According to DFT-PBEsol, SrCaCo₄Ga₂B₂ (C2) (remark: doubtful: the cell and its end members may not have kept one structure) has a formation energy referenced to the F222 phases of SrCaCo₄Ga₄ and SrCaCo₄B₄ of 107.8 meV atom⁻¹. At the DFT (r2SCAN) level, SrCaCo₄Ga₃B (C2) (remark: doubtful: the cell and its end members may not have kept one structure) shows a formation energy referenced to the F222 phases of SrCaCo₄Ga₄ and SrCaCo₄B₄ of 11.97 meV atom⁻¹.